DFT results

When tetragonal GaLiMg2S4 (I-42m) is calculated with PET-MAD-S 1.6 (machine-learned potential), the shear modulus (Hill average) is 20.90 GPa, the Young's modulus (Hill average) is 55.15 GPa, the elastic constant C11 is 66.79 GPa, the elastic constant C12 is 39.06 GPa, the elastic constant C13 is 44.79 GPa and the elastic constant C33 is 67.75 GPa.

We ran r²SCAN on orthorhombic SiSn (Pmma) and found that its shear modulus (Hill average) is 39.35 GPa, its Young's modulus (Hill average) is 97.60 GPa, its Poisson's ratio (Hill average) is 0.240, its Vickers hardness (empirical estimate) is 5.942 GPa, its longitudinal speed of sound in a polycrystal is 5.044 km/s and its transverse speed of sound in a polycrystal is 2.950 km/s.

We ran SevenNet-l3i5 (machine-learned potential) on hexagonal FeGa3IrTi3 (P-6) and found that its shear modulus (Hill average) is 24.90 GPa, its Young's modulus (Hill average) is 69.90 GPa, its highest zone-centre vibration of the computed cell is 270.6 cm⁻¹, its energy of mixing from Ti3Ir2Ga3 and Ti3Fe2Ga3 in the P-62m structure is -6.684 meV/atom, its Poisson's ratio (Hill average) is 0.404 and its longitudinal speed of sound in a polycrystal is 4.287 km/s.

We ran SevenNet-l3i5 (machine-learned potential) on tetragonal Ba2CaRuS6 (I4/m) and found that its shear modulus (Hill average) is 17.18 GPa, its Young's modulus (Hill average) is 46.47 GPa, its elastic constant C11 is 89.29 GPa, its elastic constant C12 is 64.43 GPa, its elastic constant C13 is 23.53 GPa and its elastic constant C33 is 81.67 GPa.

We ran PBEsol on K2NaIrH6 (Fm-3m) and found that its shear modulus (Hill average) is 20.86 GPa, its Young's modulus (Hill average) is 51.48 GPa, its elastic constant C11 is 53.09 GPa, its elastic constant C12 is 21.78 GPa, its elastic constant C44 is 25.29 GPa and its Poisson's ratio (Hill average) is 0.234.

When tetragonal Hf2O8SiSn (I-4m2) is calculated with MACE-MPA-0 (machine-learned potential), the shear modulus (Hill average) is 52.60 GPa, the Young's modulus (Hill average) is 145.0 GPa, the highest zone-centre vibration of the computed cell is 918.3 cm⁻¹, the Poisson's ratio (Hill average) is 0.378, the longitudinal speed of sound in a polycrystal is 6.142 km/s and the transverse speed of sound in a polycrystal is 2.718 km/s.

When K3AuI2 (I4/mmm) is calculated with LDA, the shear modulus (Hill average) is 6.93 GPa, the Young's modulus (Hill average) is 18.19 GPa, the elastic constant C11 is 25.49 GPa, the elastic constant C12 is 19.36 GPa and the elastic constant C13 is 3.61 GPa.

We ran PET-OMat-S (machine-learned potential) on tetragonal CuLa3 (P4/mmm) and found that its shear modulus (Hill average) is 17.33 GPa, its Young's modulus (Hill average) is 43.76 GPa, its elastic constant C11 is 59.05 GPa, its elastic constant C12 is 17.78 GPa, its elastic constant C13 is 21.44 GPa and its elastic constant C33 is 40.56 GPa.